DFT results

| Crystal | Symmetry | System | Functional | Remark | Result |
|---|---|---|---|---|---|
| gas-phase dipolar dissociation e⁻ + VBr → V⁺ + Br⁻ + e⁻ | - | - | B2GP-PLYP-D3(BJ)//ωB97X-D3(BJ) | not checked against measurements | thermochemical threshold at 0 K 7.04 eV |
| gaseous Ni(SiHCl2)Cp | - | - | ωB97M-V//ωB97X-D3(BJ) | a ground state's spin is unsure | spin multiplicity of the ground state 1 |
| C15 Al₂Y | - | - | r2SCAN + SOC | not checked against measurements | ρ₀ × λ, isotropic constant electron mean free path 17.5 ×10⁻¹⁶ Ω m² |
| Ru₂Al₃ | I4/mmm | O bound to the Ru vacancy, O coordinated by 5 Al, vacancy formation energy included, O from H₂O releasing H₂, removed Ru referenced to elemental Ru | r2SCAN+rVV10 on rescaled r2SCAN geometries | not checked against measurements | heat of solution without zero-point correction 1.23 eV; solution energy including r2SCAN zero-point energy 1.00 eV |